DFT results

La2CdSi2 in Immm by r2SCAN+rVV10 => near-Fermi-level density of states (DOS, window half-width ≈ 0.2 eV) 0.848 states/eV per atom